compound  symmetry  system  method  remark  result
the reaction Ru(PF2)2(PF3)* → Ru(PF2)2* + PF3* on Ru(0001)  -  -  harmonic transition-state theory on rev-vdW-DF2  this method missed its lab check on barriers  common logarithm of the rate constant of the back reaction in s⁻¹ per site, at 300 °C and unit coverages 9.5
vapor-phase elimination of atomic H from TaO2H to give TaO2  -  -  r2SCAN-D4//ωB97X-D3(BJ)  not checked against measurements  bond dissociation energy (BDE) at 0 K 2.94 eV
boron-doped wurtzite AlN, 8.33% of cation sites, column-ordered along the c direction  -  zero stress, Al44B4N48 supercell, homogeneous polarization switching via the layered hexagonal phase  HSE06 on r2SCAN+rVV10 geometries  not checked against measurements  switching barrier Eb 321.3 meV per formula unit
amorphous SiO2 with 4.1×10¹⁴ OH/cm²  -  N,N-dimethylaniline adsorbed, at a gas pressure of 10 Pa, in a 1.45 nm² simulation cell  transition-state theory on HSE06-D3(BJ)//r2SCAN+rVV10  not checked against measurements; one patch of a glass that a learned potential made; the slab has a lower form  log10 θeq of the intact molecule at 250 °C, neglecting reactions -2.9
gaseous tBu  -  name: tert-butyl radical  CCSD(T)//ωB97X-D3(BJ)  the ion is at best metastable  adiabatic electron affinity (AEA) -0.01 eV
(Zn, Zr)-codoped w-AlN with Zn on 8.33% and Zr on 8.33% of cation sites  -  unstressed, disorder represented by a single Al40Zn4Zr4N48 quasirandom cell  DFT-HSE06  this method missed its lab check  calculated bandgap energy (counting any defect levels) 3.61 eV
bixbyite In2O3  Ia-3, #206  Ni_In, charge 0, spin 1/2, on the In site with 6 O at a mean 2.18 Å, about Ci symmetry, nucleus: In with 6 O at 2.14 to 2.27 Å, 3.3 Å from the atom with the most spin, mean of 2 alike  DFT-HSE06  -  quadrupolar coupling constant CQ of ¹¹⁵In 166 MHz; EFG asymmetry parameter η 0.74; integrated spin magnetization in the atom's Voronoi volume 0.000 electrons; spin-up minus spin-down s occupation in the atom's PAW sphere -0.001 electrons
asymmetric 51.7° grain boundary (6 -8 5)/(2 0 -1) (Σ25) in fcc Ir  -  -  DFT-r2SCAN  -  radius of the largest empty sphere, measured to the nearest nucleus 2.25 angstrom
monoclinic HfO2(001)/amorphous SiO2 stack  -  Hf atom (bonded to 2 H at 1.92 to 2.00 Å and 6 O at 2.09 to 2.57 Å; bonded to the added H; 1.3 Å into the monoclinic HfO2 from the interface) at an O vacancy with added 2 H (charge -2; 1.2 Å into the monoclinic HfO2 from the interface) in a stack  HSE06 ΔSCF  atoms' shifts narrowly missed their lab check; one small model of the interface; the frozen core made Hf's shifts 21% too large in test molecules  EB(Hf 4f) − mean EB(Hf 4f, interior of defect-free monoclinic HfO2) -1.94 eV
gas-phase ion-pair formation e⁻ + Ru(C4H6)(CO)2 → Ru(CO)2⁻ + 1,3-C4H6⁺ + e⁻  -  ligand: butadiene  ωB97M-V//ωB97X-D3(BJ)  not checked against measurements  thermochemical reaction threshold ΔE(0 K) 10.27 eV
amorphous MoO3 with 4.1 OH/nm² (model of the native oxide on Mo)  -  reaction O-H* + MoCl5 → O-MoCl4* + HCl at a full inhibitor layer of 3-hexyne (bound by hexyne + H* → C6H11*; 2.7 per nm²), less one molecule per cell,, at a gas pressure of 10 Pa, in a 1.46 nm² simulation cell  transition-state theory on optB88-vdW//r2SCAN+rVV10  not checked against measurements; from a constrained structure, not a true saddle; one patch of a glass that a learned potential made; the constraint may raise the top; the products lie above the transition state; with estimated vibrations  log10 of the net rate per site in s⁻¹ at 250 °C, ignoring competing reactions 3.8; log10 of the net rate per site in s⁻¹ at 400 °C, ignoring competing reactions 3.3; log10 of the net rate per site in s⁻¹ at 550 °C, ignoring competing reactions 2.8
an isolated pair of neutral Mg and Ir atoms  -  lowest electronic state found, spin-unrestricted  scalar-relativistic r2SCAN  -  expectation value of the total spin-squared operator S² at r = 1.2 Å 0.75; expectation value of the total spin-squared operator S² at r = 1.3 Å 0.76; expectation value of the total spin-squared operator S² at r = 1.4 Å 0.76; expectation value of the total spin-squared operator S² at r = 1.5 Å 0.75; expectation value of the total spin-squared operator S² at r = 1.6 Å 0.88; expectation value of the total spin-squared operator S² at r = 1.8 Å 0.82
CHNC on the mixed cobalt/silicon-terminated CoSi (100) surface  -  -  r2SCAN+rVV10//rev-vdW-DF2  the same calculation in rev-vdW-DF2 missed its lab check; the slab's lower magnetic state isn't used  reaction energy to form it from the gases CH4, NH3 and H2 4.06 eV
(001)-oriented polar orthorhombic HfO2 (space group Pca2_1) between short-circuited (110)-oriented tungsten electrodes  -  6 cation planes thick, bcc W strained to fit the film, abrupt single-domain model, polarization counted from cubic fluorite, planes counted from the interface that the polarization points away from  r2SCAN+rVV10  not checked against measurements  out-of-plane polar offset Δz(cation–anion) at cation plane 2 0.30 angstrom; out-of-plane polar offset Δz(cation–anion) at cation plane 3 0.31 angstrom; out-of-plane polar offset Δz(cation–anion) at cation plane 4 0.32 angstrom; out-of-plane polar offset Δz(cation–anion) at cation plane 5 0.32 angstrom
aqueous reaction Si(OSiH3)3-CH3 + H2O (Si–C cleavage, low-k organosilicate cluster model)  -  +3 explicit H2O, pure H2O, associative  LC-ωPBE-D3(BJ)/SMD//B3LYP-D4  this method missed its lab check  reactant-complex free energy at 25 °C, referenced to the free reactants 28.9 kJ/mol; relative Gibbs free energy of TS1 (Si-O bond forming and 2 H transfers, 25 °C, separated reactants set to zero) 114.4 kJ/mol; G_rel(TS2) at 25 °C (Si–C bond rupture and H transfer, separated reactants = 0) 205.0 kJ/mol; Gibbs free energy change from the separated reactants to the product complex at 25 °C -64.4 kJ/mol
decomposition of adsorbed Mo(CO)2(NO) to adsorbed Mo(CO)2 and adsorbed NO on the Mo(110) surface  -  -  optB88-vdW//rev-vdW-DF2  the same calculation in rev-vdW-DF2 missed its lab check; the barrier may be far too high, as the path may not begin at the reactant's lowest pose; no saddle, as the path falls straight to the products  Ea along the proposed path (from the adsorbed reactant) 0.47 eV
H-saturated Ge(100)-2×1 (two H per dimer, one on each Ge)  -  band of the Ge-H stretch of GeH bonded to three Ge (one mode per cell) at the reacting site before the step Ge-H* + HfCl4 → Ge-Cl* + HfHCl3, cell area 1.3 nm²  rev-vdW-DF2  -  average length of the stretching bonds 1.557 angstrom
the gas-phase reaction [AlH2Br]2 → 2 AlH2Br  -  -  a collision-limit estimate on ωB97M-V//PBE0-D3(BJ)  not checked against measurements  log10 of the upper-bound first-order rate constant (s⁻¹) in the high-pressure limit at 200 °C 4.1; log10 of the upper-bound first-order rate constant (s⁻¹) in the high-pressure limit at 300 °C 6.4; log10 of the upper-bound first-order rate constant (s⁻¹) in the high-pressure limit at 400 °C 8.0
vapor-phase elimination of atomic I from AlBr2I to give AlBr2  -  -  r2SCAN-D4//ωB97X-D3(BJ)  not checked against measurements  bond dissociation energy (BDE) at 0 K 3.31 eV
adsorbed SiCl2 on unpassivated Si(100) with a p(2×2) buckled-dimer reconstruction  -  0.85 intact molecules per nm²  RPBE-D3//r2SCAN+rVV10  the same calculation in r2SCAN+rVV10 missed its lab check; at best metastable, as a reacted form is lower in r2SCAN+rVV10  ΔE_ads (negative means binding) -2.17 eV
an isolated pair of neutral Te and Ir atoms  -  lowest electronic state found  scalar-relativistic r2SCAN  -  highest occupied molecular orbital (HOMO) energy at r = 1.5 Å -4.45 eV; highest occupied molecular orbital (HOMO) energy at r = 1.6 Å -4.44 eV; highest occupied molecular orbital (HOMO) energy at r = 1.8 Å -4.63 eV; highest occupied molecular orbital (HOMO) energy at r = 2 Å -5.36 eV; highest occupied molecular orbital (HOMO) energy at r = 2.2 Å -5.59 eV
gaseous CuCl(thf)  -  name: chloro(tetrahydrofuran)copper  ωB97X-D3(BJ)  -  charge on the Cu atom from Hirshfeld population analysis (HPA) 0.25 e; charge on the Cl atom from Hirshfeld population analysis (HPA) -0.47 e; Hirshfeld charge on the tetrahydrofuran ligand 0.22 e
homogeneous gas-phase protolytic reaction between Al(CH3)3 and HI producing Al(CH3)2I and CH4  -  -  transition-state theory with Eckart tunneling on PBE0-D3(BJ)//ωB97X-D3(BJ)  the same calculation in ωB97M-V missed its lab check on rates  log10 k at 100 °C (high-pressure limit, k in cm³ molecule⁻¹ s⁻¹) -12.0; log10 k at 200 °C (high-pressure limit, k in cm³ molecule⁻¹ s⁻¹) -12.2; log10 k at 300 °C (high-pressure limit, k in cm³ molecule⁻¹ s⁻¹) -12.3; log10 k at 400 °C (high-pressure limit, k in cm³ molecule⁻¹ s⁻¹) -12.3
SnO2 (P42/mnm) with a substitutional cerium concentration of 1.1×10²¹ cm⁻³ (4.17% of the tin positions)  -  periodic charge-neutral doping, pristine r2SCAN lattice constants, SOC not included  LAK on r2SCAN geometries  not checked against measurements  valence-band shift ΔEv relative to the undoped crystal, aligned at the host cores -0.010 eV; spectral weight retained by the valence band edge 98 %; atom-projected weight of Ce at the valence band edge EV 0.0 %; energy shift of the bottom of the conduction band on doping, with the cores of the host atoms lined up 0.245 eV; conduction-band-edge spectral weight after doping 90 %; Ce-projected weight of the conduction-band edge 0.3 %
one Ru atom on free-standing pristine graphene, at 2% biaxial tension  -  adsorbed state, 72-atom supercell of the sheet  r2SCAN+rVV10  -  WF, atom side 3.99 eV
a-InGaZnO4 with OH coverage of 6.9 nm⁻²  -  surface Ga atom (bonded to 4 O, and to N of the adsorbate; 0.9 Å below the adsorbate-free surface's top heavy atom; one of 2 alike) beside intact adsorbed Sn(NMe2)4, 0.86 nm⁻² coverage  PBEsol ΔSCF on r2SCAN+rVV10 geometries  its lab check passed, but had no case like this; one small patch, and a learned potential made the glass; the surface is metastable, as it has a lower form; at best metastable, as a reacted form is lower  binding energy offset of the gallium 2p3/2 photoemission peak from the substrate's own peak 0.32 eV
AlSb  -  C_i  r2SCAN+rVV10 with HSE06 band edges  a lower state may be missing; a charge may not be stable; unreliable, as a larger cell changes the relaxation energy greatly  mean energy of the phonons coupled to hole capture by a centre of charge -1 23 meV
cubic GaSb  F-43m, #216  Te_Sb at the (111) intrinsic stacking fault, q = +1  HSE06 on r2SCAN geometries  not checked against measurements  dopant segregation energy at the site closest to the fault plane, taken from the side of the polar fault with the lower dopant energy, negative values meaning segregation is favored -0.019 eV
Ti6 cluster adsorbed on clean TiN(100)  -  minimum-energy configuration found, non-reacted with the surface  DFT-PBEsol  the same calculation in r2SCAN+rVV10 missed its lab check; a larger cell may hold a lower, longer shape; its magnetic state differs between methods  average adatom–adatom binding energy per atom of the cluster, isolated-adatom reference (positive = attractive) 1.57 eV; energy required to detach a single atom from the cluster onto the bare surface as an isolated adatom 2.31 eV; formation energy per atom relative to the bulk metal 0.81 eV; binding energy per atom relative to free atoms (positive = bound) 5.02 eV; fragmentation energy into adsorbed clusters of 4 and 2 atoms 2.01 eV; fragmentation energy into adsorbed clusters of 3 and 3 atoms 3.20 eV
free-standing (111) slab of polar orthorhombic (Pca21) Hf0.5Zr0.5O2 with 5 cation layers  -  [001] polar axis, Hf and Zr on alternating atomic planes, H2O adsorbed on both surfaces at 6 per 45 Å² each  r2SCAN+rVV10  the same calculation in HSE06 missed its lab check; some molecules are loosely bound and turn easily; sensitive to the arrangement of H; the k-mesh can miss a band edge  ionisation energy I from bulk Ev at the surface with positive bound charge 5.04 eV; ionisation energy I from bulk Ev at the surface with negative bound charge 7.80 eV
hydroxylated m-HfO2(-111) with terminal and bridging OH coverages of 2.3 and 2.3 nm⁻²  -  C atom (in C3H7Cl2Si; bonded to 3 H and C) of reacted Si(nPr)Cl3 (split into C3H7Cl2Si (on Hf and O) and Cl (on Hf)), 0.76 nm⁻² coverage  r2SCAN ΔSCF on r2SCAN+rVV10 geometries  its lab check passed, but had no case like this; other products may be lower  C 1s XPS binding energy referred to the vacuum level of the surface before adsorption and calibrated to a single measured peak 289.48 eV
SiO2 layer on Si(001) (model no. 3)  -  Si dangling bond (backed by three Si, a model of the Pb1 centre) near the interface, 1.0 Å into the Si from interface 1, total charge 0, reaction: Si• + H2 → Si-H + H  r2SCAN+rVV10 + transition-state theory with a kT/h prefactor  one path at one site in one model; the same calculation in HSE06 missed its lab check  log10(k_forward [s⁻¹]), ZPE included, at 125 °C -0.9; log10(k_forward [s⁻¹]), ZPE included, at 400 °C 5.0